| formula | space group | system | method | remark | principal ¹⁰¹Ru hyperfine value (smallest in size) [MHz] | principal ¹⁰¹Ru hyperfine value (middle in size) [MHz] | principal ¹⁰¹Ru hyperfine value (largest in size) [MHz] | core-polarization part of the isotropic ¹⁰¹Ru hyperfine coupling [MHz] |
|---|---|---|---|---|---|---|---|---|
| monoclinic HfO2 | P21/c | Ru on Hf's site, charge -3, spin 1/2, about C1 symmetry, nucleus: Ru with 4 O at 2.02 to 2.13 Å and 1 Hf at 2.67 Å, part of the defect and with the most spin | HSE06 | transition-metal guests' couplings missed their lab check; this charge is never the stable one; the orbital term is left out, and may be large | -122 | -146 | -207 | 18.3 |